Tb2CuGe4O12 in P-1
functional: r²SCAN
density: 5.68 g/cm³
energy above competing phases: 21 meV/atom